Calculated properties

With PET-OMat-S (machine-learned potential), we obtain for Ti4InGeN2 [P-6m2] a formation energy from the elements of -1.17 eV/atom.

With HSE06, we obtain for monoclinic lithium tantalum niobium oxide (Li2Ta3Nb3O16) [C2] (remark: doubtful: it includes the strain energy of another functional's geometry) a mixing enthalpy with respect to C2/c LiTa3O8 and C2/c LiNb3O8 of 0.464 meV/atom.

Calculations on trigonal Zr4In2CO [P-3m1] with PET-OMat-S (machine-learned potential) yield a bulk modulus K of 108 GPa.

With HISS, we obtain for orthorhombic In2SeMoO8 [Cmmm] (remark: doubtful) a CBM effective mass of 0.68 m0.

With LDA, we obtain for monoclinic ScBiAs2Se4Te2 [Cm] a hole conductivity effective mass (directional harmonic mean) of 0.347 m0.

Calculations on hexagonal ZnTi5 intermetallic [P-6m2] (using the MgTi5 cell parameters) with LDA yield a density of states within about 0.2 eV of the Fermi energy of 1.113 states/eV per atom.

With r²SCAN+D3(BJ)-ATM, we obtain for orthorhombic Sb2O2S [Pnnm] a CBM effective mass of 0.24 m0.

Calculations on cubic Co7Au intermetallic [Fm-3m] with EAM (force field) yield a lowest zone-center optical phonon frequency (negative if imaginary) of 88.52 cm-1.

With PBEsol, we obtain for cubic ErMnCo4 intermetallic [F-43m] a density of states within about 0.2 eV of the Fermi energy of 1.449 states/eV per atom, a spin polarisation near the Fermi level of -75.44 % and a largest on-site spin moment of 3.603 μB.

With GAM, we obtain for rhombohedral NaGeCl3 [R3c] (+2.25% biaxial strain in (0001), no Poisson relaxation) a static dielectric constant ε0 of 5.4.

With HSE06, we obtain for tetragonal lithium copper bismuth sulfide (LiCu2BiS4) [I-42m] (biaxially strained by +1.5% in the (001) plane) a volume per atom of 21.3 Å³ per atom.

Calculations on InGa5NPSb4 [Pmm2] with PBEsol yield a formation energy from the elements of -0.10 eV/atom.

Calculations on tetragonal Ir2PtNi intermetallic [I-4m2] (biaxially strained by +1.5% in the (001) plane) with HSE06 yield a lowest zone-center optical phonon frequency (negative if imaginary) of 139.2 cm-1.

With PBEsol, we obtain for tetragonal BaPtZn2Sn intermetallic [I4mm] a lowest zone-center optical phonon frequency (negative if imaginary) of 41.28 cm-1.

With vdW-DF-C09, we obtain for rock-salt InP [Fm-3m] (+1% biaxial strain in the (110) plane, other dimensions held) a density of states within about 0.2 eV of the Fermi energy of 0.573 states/eV per atom, a mean Fermi velocity ⟨vF⟩ of 7.267 10⁵ m/s, a strain energy of 2.477 meV/atom and a half-trace of the in-plane stress tensor (compression negative) of 1.798 GPa.

With TASK, we obtain for rhombohedral magnesium cadmium zinc sulfide (Mg2CdZnS4) [R3m] a hole conductivity effective mass (directional harmonic mean) of 1.286 m0.